Crystal & System & Theory & min ∠C-Sn-O [deg] & Maximum bond angle θ(C-Sn-O) [deg] & O-Sn-O bond angle [deg] \\
\hline
gaseous SnMe3(acac)⁻ & doublet, anion of: (acetylacetonato)trimethyltin & ωB97X-D3(BJ) & 84 & 169 & 85 \\